DFT results

Task: estimate the PBEsol result for zinc germanium nitride [Pmc21] (temperature: 300, grain: 20).
Answer: largest principal value of the PBEsol BTE lattice thermal conductivity tensor at room temperature 83.43 W m-1 K-1, average κL at room temperature without isotope scattering (PBEsol, phonon BTE) 81.07 W m-1 K-1, relative contribution of four-phonon processes to the scattering of heat-carrying modes at room temperature, from the Boltzmann transport equation with the PBEsol functional 4.3 %, phonon mean free path at 50% cumulative lattice thermal conductivity at room temperature (BTE, PBEsol) 447.9 nm, κ_lat (a axis, 300 K, PBEsol BTE) 83.43 W m-1 K-1 and κL along b at room temperature (BTE, PBEsol) 60.92 W m-1 K-1